First-principles data

We ran r²SCAN+rVV10 on hexagonal LaMg2MnP3 (P6_3/mmc) and found that its calculated electronic band gap is 0.4 eV.